Computed values

L12 LaSn3 in Pm-3m
functional: r2SCAN
Raman efficiency of the strongest peak: 0 ×10⁻⁹ per cm per sr
Raman efficiency summed over all modes: 0 ×10⁻⁹ per cm per sr

Tb3InN in Pm-3m
functional: r2SCAN
Raman efficiency of the strongest peak: 0 ×10⁻⁹ per cm per sr
Raman efficiency summed over all modes: 0 ×10⁻⁹ per cm per sr

Ba$_3$BiO in No. 221
functional: r2SCAN+rVV10
Raman efficiency of the strongest peak: 0 ×10⁻⁹ per cm per sr
Raman efficiency summed over all modes: 0 ×10⁻⁹ per cm per sr

ordered W$_{0.75}$Mo$_{0.25}$ in No. 123
functional: r2SCAN
Raman efficiency of the strongest peak: 0 ×10⁻⁹ per cm per sr
Raman efficiency summed over all modes: 0 ×10⁻⁹ per cm per sr

AsTe in No. 225
functional: r2SCAN+rVV10
Raman efficiency of the strongest peak: 0 ×10⁻⁹ per cm per sr
Raman efficiency summed over all modes: 0 ×10⁻⁹ per cm per sr

NbN in No. 225
functional: r2SCAN
Raman efficiency of the strongest peak: 0 ×10⁻⁹ per cm per sr
Raman efficiency summed over all modes: 0 ×10⁻⁹ per cm per sr

L10 CoNi
functional: r2SCAN
Raman efficiency of the strongest peak: 0 ×10⁻⁹ per cm per sr
Raman efficiency summed over all modes: 0 ×10⁻⁹ per cm per sr